Crystal & Symmetry & System & Method & Result \\
\hline
triclinic CdZnBe3S5 & P1 & - & DFT-HSE06 & theoretical energy band gap 4.41 eV \\
triclinic Mo4S35 & P-1 & - & r2SCAN+D4 & mass density 2.91 g/cm^3; E_hull (compound itself excluded from the hull) 39 meV atom⁻¹ \\
monoclinic Re3B & C2/m & NSP calculation & DFT-r2SCAN & ΔHf -0.23 eV per atom \\
ScTi5N3 & C2/m & - & DFT-r2SCAN & rigidity modulus 126 GPa; Young's modulus E 312 GPa \\
wurtzite BeTe & P63mc & - & HSE06+D3 & ΔHf -0.44 eV per atom \\
RbSc4As2Te3 & P-6m2 & (0001) surface & DFT-r2SCAN & work function Φ 1.68 eV \\
monoclinic MoCoGeAs & P21/m & - & DFT-r2SCAN & net spin moment 0.00 μB/atom \\
Li2CaSiO4 & I-42m & - & DFT-r2SCAN & bulk modulus B0 103 GPa \\
rhombohedral Fe7CrMo12O48 & R3 & (10-14) facet & r2SCAN+U & H2O adsorption energy (ΔE_ads) at a cationic metal or metalloid center -1.49 eV; NH3 adsorption energy (ΔE_ads) at a cationic metal or metalloid center -1.87 eV; adsorption energy difference (H2O minus NH3) at a metal or metalloid cation site 0.38 eV \\
WTe3O12 & P-1 & (-111) surface & DFT-r2SCAN & surface energy γ 1.17 J/m^2 \\
monoclinic GdMg11Si12O35N & Pm & - & DFT-r2SCAN & bulk modulus B0 220 GPa \\
tetragonal SrZn11 & I41/amd & (111) facet & DFT-r2SCAN & surface energy γ 1.17 J/m^2 \\
Ba4FeMo3O16 & P-4 & - & r2SCAN+U & ΔHf -2.41 eV per atom \\
orthorhombic Cu2NS4 & Pca21 & - & r2SCAN+rVV10 & net spin moment 0.00 μB/atom \\
Ba3SnSi3Se & Pnma & (211) surface & r2SCAN+rVV10 & ionization potential (IP) 3.39 eV \\
tetragonal NiPd4 & I4/m & (130) facet & DFT-r2SCAN & surface energy γ 1.80 J/m^2 \\
triclinic Pb8Cr7OsO32 & P1 & - & DFT-r2SCAN & ΔHf -1.68 eV per atom \\
Be3Ta2N4 & P63/mmc & - & DFT-r2SCAN & rigidity modulus 225 GPa; Young's modulus E 535 GPa \\
monoclinic Ga7BN8 & Cm & (021) facet & DFT-r2SCAN & surface energy γ 1.65 J/m^2 \\
cubic Rb2LiCeF6 & Fm-3m & - & r2SCAN+U & V/N 16.6 Å³/atom \\
triclinic LiCuP6O16 & P1 & - & r2SCAN+rVV10 & mass density 3.03 g/cm^3; E_hull (compound itself excluded from the hull) 52 meV atom⁻¹; crystal binding energy relative to isolated atoms 5.12 eV per atom \\
rhombohedral Ti3C & R-3m & - & DFT-PBEsol & ΔHf -0.51 eV per atom \\
GaVI3 & R3c & - & r2SCAN+rVV10 & mass density 4.96 g/cm^3; E_hull (compound itself excluded from the hull) 142 meV atom⁻¹; crystal binding energy relative to isolated atoms 2.96 eV per atom \\
Ba7Ca(O2)8 & I4/mmm & - & DFT-r2SCAN & net spin moment 0.00 μB/atom \\